Ga2AlP2As (Imm2), (010) in-plane biaxial strain of +1% by HSE12 -> theoretical band gap 2.39 eV
NaMgHgSb (F-43m) by HSE06 -> theoretical band gap 0.51 eV
BaBi2O6 (P-31m) by r2SCAN -> theoretical band gap 1.85 eV; vs experiment: optical gap = 2.6 eV (diffuse reflectance)
Sc4BS3 (Cmmm) by HSE06 -> theoretical band gap 0.00 eV
GeS2 (germanium(IV) sulfide) (I-42d), P = 6 GPa by DD-r2SCANH -> theoretical band gap 3.13 eV; vs experiment: GeS2 (phase not stated) at ambient pressure: band gap = 3.4 eV
SrMn2P2 (P-3m1), with the lattice vectors of CaMn2P2 by HSE06 (remark: doubtful: it relaxed to a cell whose proportions differ from the given one's by over 8%) -> theoretical band gap 0.00 eV
Cd3HgSe2STe (Cm) by LDA (remark: doubtful: the gap is so narrow that the bands may be crossed or inverted) -> theoretical band gap 0.04 eV
SnTiS2Se2 (P3m1) by HSE06 -> theoretical band gap 0.72 eV
Mn2Fe3 (Fmmm), at 12 GPa by HSE06 (remark: doubtful: the cell isn't fully relaxed) -> theoretical band gap 0.00 eV
IrRhPt10 (I4/mmm), +3% (001) biaxial strain, out-of-plane dimension fixed by r2SCAN -> theoretical band gap 0.00 eV
Pb3MgPtTe5 (R3m) by HSE06 -> theoretical band gap 0.00 eV
zinc-blende ZnS (F-43m), +2% uniaxial strain along [001], other dimensions held by PBEsol -> theoretical band gap 1.98 eV; vs experiment: unstrained ZnS (β, F-43m): band gap = 3.6 eV (0 K)
CaTaVO6 (Cm) by B3PW91 -> theoretical band gap 4.18 eV
KRbSr2Bi2 (P4mm) by r2SCAN -> theoretical band gap 1.09 eV
CsZnAgSe2 (Cmme) by PBEsol -> theoretical band gap 1.76 eV
KMnF2Cl2 (P4/mmm) by PBEsol+U -> theoretical band gap 0.00 eV
wurtzite aluminum arsenide by AM05 -> theoretical band gap 1.65 eV; vs experiment: AlAs (F-43m): band gap = 2.2 eV (298 K)
SnSe2 (tin(IV) selenide) (Fd-3m) by SCAN -> theoretical band gap 0.67 eV; vs experiment: SnSe2 (trigonal, P-3m1): band gap = 0.97 eV (indirect)
Mg2Pt6C (Fm-3m), with the lattice vectors of Mg2Rh6C by HSE06 -> theoretical band gap 0.00 eV
MoNiCu2 (P4mm) by PBEsol -> theoretical band gap 0.00 eV
V5S4 (I4/m) by PBEsol+SOC -> theoretical band gap 0.00 eV
CuAlW2O8 (C2/c) by PBEsol -> theoretical band gap 0.89 eV
Zn2HfSnO6 (R3) by PBEsol0 -> theoretical band gap 5.07 eV
Sc3InN4 (Pm-3m), at 2.5 GPa by PBEsol -> theoretical band gap 0.30 eV